Crystal; Symmetry; Method; Theoretical density [g/cm3]; Cohesive energy Ec [eV per atom]; Total DOS at the Fermi energy [per eV per atom]
cubic intermetallic CoRuBe2; Fm-3m; r2SCAN; 7.50; 4.83; 0.687